We ran r2SCAN ΔSCF on Ga on Si's site next to Te on Si's site in diamond cubic Si (Fd-3m) (charge +1, atom: Te with 3 Si at 2.60 Å and 1 Ga at 2.72 Å, part of the defect) (remark: such values missed their lab check, which had only other elements; one k-point can split like atoms by about 0.3 eV) and found that its Te 3d core-level binding energy shift relative to substitutional Te on the Si site in charge state +2 is -0.59 eV, its Te 3d initial-state CLS vs. Te_Si (q = +2) is -0.65 eV and its Te 3d XPS shift due to final-state effects (referenced to tellurium substituting for silicon in the +2 charge state) is 0.06 eV.